DFT results

An ordered monolayer of the phosphonic acid C11H25O3P (R-PO(OH)2 → RPO3H* + ½ H2, R = undecyl) on unmodified cobalt (0001) (packing density 4.76 molecules/nm², 1 per supercell) was studied in rev-vdW-DF2, where its tail gauche bond count equals 0 per cell, its average number of bonds formed with the substrate equals 3 per molecule and its mean bond length between adsorbate O and surface Co equals 2.14 Å.
Within PBEsol on HSE06 geometries, an Ir dopant on a Ga site (IrGa) in InGaZnO4 (IGZO) (space group P2/m) (Ga and Zn ordered in rows, charge +1, spin 1/2, about Cs symmetry, nucleus: Zn with 4 O at 1.95 to 2.05 Å, 3.45 Å from the atom with the most spin, mean of 2 alike) is found to have a quadrupole coupling constant of ⁶⁷Zn of 17.7 MHz and an integrated spin magnetization in the atom's Voronoi volume of 0.011 electrons.
the gas-phase dissociative electron attachment e⁻ + Zr(NH2)(NMe2)2 → Zr(NH2)(NMe2)⁻ + NMe2 was studied in PBE0-D3(BJ)//ωB97X-D3(BJ) (remark: not checked against measurements), where its thermochemical threshold at 0 K equals 3.49 eV.
Within HSE06 on r²SCAN geometries, an O atom (bonded to 1 In and 3 Zn; 3.02 Å from the defect) at an O vacancy (charge +2; the missing O was bonded to 1 In and 3 Zn; nearest metals Zn at 1.9 Å, In at 2.1 Å, Zn at 2.2 Å, Zn at 3.1 Å and Zn at 3.2 Å) in amorphous In-Zn oxide (In:Zn = 1:1) (remark: such values missed their lab check; a learned potential made the glass) is found to have a ¹⁷O NMR quadrupolar coupling parameter C_Q of 1.44 MHz.
Within ωB97M-V/SMD//B3LYP-D4, the aqueous Si(OH)3-OGe(OH)3 + H3PO4 reaction (Si–O cleavage, SiGe oxide cluster model) (associative pathway, 3 additional explicit waters, etchant concentration 1 mol/L) (remark: this method missed its lab check) is found to have a free energy of the pre-reaction complex with respect to the isolated reactants at 25 °C of 16.5 kJ mol⁻¹, a free energy of the Si–O bond-forming transition state TS1 relative to the isolated reactants at 25 °C of 61.6 kJ mol⁻¹, a G(adduct intermediate) − G(separated reactants) at 25 °C of 46.5 kJ mol⁻¹, a ΔG‡ of the second TS (Si–O scission with H transfer, 25 °C) measured from the separated reactants of 59.0 kJ mol⁻¹ and a Gibbs energy ΔG of the post-reactive complex relative to the reactants at infinite separation (25 °C) of 18.8 kJ mol⁻¹.
the gas-phase ion-pair formation e⁻ + Ru(acac)(CO)2 → Ru(acac)(CO)⁻ + CO⁺ + e⁻ (acac: acetylacetonato) was studied in B2GP-PLYP-D3(BJ)//ωB97X-D3(BJ) (remark: not checked against measurements; a ground state's spin is unsure), where its thermochemical threshold at 0 K equals 15.12 eV.
Within r²SCAN+rVV10//rev-vdW-DF2, Ir(CH2CHCH2)(CO)* → Ir(CH2CHCH2)* + CO* on Al/Ir-terminated IrAl(110) (remark: this method puts whole depositions too far uphill) is found to have an energy change of the surface reaction, each species adsorbed on its own of -0.04 eV.
Within HISS, N at an interstitial site (N_i) in beta-gallium oxide (N↑ − N↓ equivalent to 1 μB at q = 0 and 0 μB at q = -1, higher-lying local minimum at q = 0) is found to have a ΔQ (0/-1) of 2.86 amu^½ Å and a peak atomic displacement for the 0/-1 charge-state pair of 0.21 Å.